Calculations on Cl replacing N (Cl_N) in LaNiN (space group No. 131) (site fraction 1/8) with MS-PBEl yield a DOS within ~0.4 eV of E_F of 0.447 states/eV per atom.